{"compound": "B2 YbCd", "system": "(100) facet, outermost layer Yb, subsurface Cd", "method": "r2SCAN", "E_vac − EF [eV]": 3.03}
{"compound": "BaMn3O6", "space_group": "C2/m", "system": "(100) surface, ending in 0.5 Ba (out of BaMnO) over 2 O", "method": "r2SCAN", "E_vac − EF [eV]": 1.87}
{"compound": "SrNiSn₃ intermetallic", "space_group": "I4mm", "system": "(101) facet, outermost layer Sn, subsurface Ni", "method": "r2SCAN", "E_vac − EF [eV]": 4.55}
{"compound": "Sr2Ir5B4", "space_group": "Fmmm", "system": "(001) surface, ending in Sr over 2 B", "method": "r2SCAN", "E_vac − EF [eV]": 1.40}
{"compound": "SrPdSi (strontium palladium silicide)", "space_group": "P2₁3", "system": "(110) facet, outermost layer Sr, subsurface SrPdSi", "method": "r2SCAN", "E_vac − EF [eV]": 2.53}
{"compound": "Y₅Ni₂Bi intermetallic", "space_group": "I4/mcm", "system": "(101) facet, outermost layer Y, subsurface Ni", "method": "r2SCAN", "E_vac − EF [eV]": 2.87}
{"compound": "Ge₃Si₁₃", "space_group": "P1", "system": "(2̄11) facet, outermost layer Ge₂Si₆, subsurface GeSi₇", "method": "r2SCAN", "E_vac − EF [eV]": 4.82}
{"compound": "CaPdSi (calcium palladium silicide)", "space_group": "P2₁/c", "system": "(001) facet, outermost layer Pd, subsurface Ca", "method": "r2SCAN", "E_vac − EF [eV]": 3.42}
{"compound": "Y₅Ge₆ (yttrium germanide)", "space_group": "Cmmm", "system": "(001) facet, outermost layer Y₂Ge₄, subsurface Y₃Ge₂", "method": "r2SCAN", "E_vac − EF [eV]": 3.97}
{"compound": "Sr₁₃Rh₂ intermetallic", "space_group": "P1̄", "system": "(103̄) facet, outermost layer Sr, subsurface Sr₁₁Rh₂", "method": "r2SCAN", "E_vac − EF [eV]": 2.59}
{"compound": "Ta3WIr4", "space_group": "Pmmm", "system": "(010) surface, ending in TaWIr2 over Ta2Ir2", "method": "r2SCAN", "E_vac − EF [eV]": 4.69}
{"compound": "BaMgInAl₂ intermetallic", "space_group": "Imm2", "system": "(001) facet, outermost layer Ba, subsurface Al", "method": "r2SCAN", "E_vac − EF [eV]": 2.02}